| crystal | case | theory | remark | height above the adsorbate-free surface's top heavy atom [Å] |
|---|---|---|---|---|
| bare monoclinic HfO2(001) | F atom (bonded to 2 Hf of the surface; F-surface Hf 2.06 to 2.16 Å) of reacted ClF3 (split into ClF (on O) and 2 × F (on Hf)), coverage 0.95 per nm² | r²SCAN+rVV10 | the surface is metastable, as it has a lower form; other products may be lower | 0.4 |